Simulation summary

Within HSE06 ΔSCF on r²SCAN geometries, a defect pair of a Sn dopant on a Hf site and a N dopant on an O site in m-hafnium dioxide (charge +1, on the O site with 3 Hf at 2.04 to 2.14 Å, atom: N with 1 O at 1.51 Å, 1 Sn at 2.11 Å and 2 Hf at 2.20 Å, part of the defect) (remark: such values missed their lab check) is found to have a core-level N 1s binding-energy shift (relative to N on O's site at charge -1) of 3.09 eV. Sc on Al's site next to interstitial N in wurtzite AlN (P63mc) (charge -3, atom: N with 5 Al at 1.91 to 2.03 Å, 1 Sc at 2.12 Å and 3 N at 2.28 to 2.33 Å, part of the defect) was studied in HSE06 ΔSCF on r²SCAN geometries (remark: such values missed their lab check), where its core-level N 1s binding-energy shift (relative to the perfect crystal) equals -3.89 eV.